Calculated properties

| compound | theory | remark | result |
|---|---|---|---|
| reaction Mo((CH3)3CN)2Cl2* + B* → Mo((CH3)3CN)2Cl* + BCl* on Mo(110) | rev-vdW-DF2 | the barrier may be far too high, as the path may not begin at the reactant's lowest pose | TS Mo···Cl distance (bond cleavage) 3.62 Å; d(Cl–B) at the transition state for the incipient bond 2.26 Å; magnitude of the TS imaginary frequency with the slab atoms held fixed 177 cm^-1; Bader charge on the adsorbate in the transition state (net) -2.76 e; ZPE difference between transition state and initial state -0.07 eV |
| MoOCl₄(ads) → MoOCl₃(ads) + Cl(ads) on tetragonal MoSi₂(110) (Mo/Si termination) | rev-vdW-DF2 | it probably has a faster way to split | TS Mo···Cl distance (bond cleavage) 3.33 Å; magnitude of the TS imaginary frequency with the slab atoms held fixed 66 cm^-1; Bader charge on the adsorbate in the transition state (net) -2.22 e; ZPE difference between transition state and initial state 0.00 eV |